Simulation summary

We ran HSE on CsCdP (No. 194) and found that its calculated smallest direct gap is 0.983 eV.

When MgZnCdSe₂Te (No. 8) is calculated with GGA-PBEsol, the V/N is 27.5 Å³/atom.

We ran r²SCAN on Ti₂AgNiAl₂ (No. 187) and found that its density of states within about 0.2 eV of the Fermi energy is 0.918 states/eV per atom, its orientationally averaged unscreened plasma frequency is 4.225 eV, its ω_p (basal plane) is 2.471 eV, its intraband plasma energy for polarisation parallel to the c axis is 6.429 eV, its directionally averaged resistivity–mean free path product is 9.922 10⁻¹⁶ Ω m² and its (ρλ)_ab is 27.35 10⁻¹⁶ Ω m².

When InFeCl₆ (No. 2) is calculated with HSE, the magnetization M is 0.00 Bohr magnetons per atom.

When K₂RbBiF₆ (No. 146) is calculated with r²SCAN, the ⟨ε_∞⟩ is 2.111, the directionally averaged long-wavelength refractive index is 1.453 and the extraordinary minus ordinary refractive index is -0.018.

We ran GGA-PBEsol on ordered Sn₀.₂Si₀.₃Ge₀.₅ (No. 160) and found that its C44 is 37.66 GPa, its ν (Hill average) is 0.249, its empirically predicted hardness H_V is 5.877 GPa, its aggregate compressional wave velocity V_P is 4.965 km s⁻¹, its S-wave velocity of the polycrystalline material is 2.869 km s⁻¹ and its Debye temperature (elastic) is 328.5 K.

We ran LDA (VWN) on In₂Al₂PSbAs₂ (No. 6) and found that its calculated electronic band gap is 0.41 eV.

We ran r²SCAN on Cu₂ZnSiSe₂Te₂ (No. 42) and found that its minimum optical phonon frequency ω_min at the Γ point (imaginary modes negative) is 57.15 1/cm.